First-principles data

Within r²SCAN, an O atom (neighbours Ga at 1.82 Å (which has 4 O), Ga at 1.85 Å (3 O), Zn at 2.03 Å (5 O); 3.08 Å from the defect) at an O vacancy (charge +1; the missing O was bonded to 1 In, 1 Ga and 1 Zn; nearest metals Ga at 1.9 Å, In at 2.1 Å, Zn at 2.2 Å, Ga at 3.6 Å and Ga at 3.7 Å) in amorphous InGaZnO4 (cooled at 3 K/ps) (remark: not checked against measurements; a learned potential made the glass; this form is never the stable one in HSE06) is found to have a contact hyperfine parameter for O-17 of -47.7 MHz, a principal value of A(¹⁷O) with the smallest magnitude of -37.7 MHz, a ¹⁷O HFC tensor principal value of intermediate magnitude of -38.1 MHz and a principal ¹⁷O HFCC (largest in magnitude) of -67.1 MHz.